According to DFT-LDA, a neutral missing N atom (VN) (site 1 of 3) in Sc₅InN₆ (P3̄m1) (48-atom supercell, referenced to the pure elements) (remark: doubtful: it includes the strain energy of another functional's geometry) has a formation energy of 4.03 eV.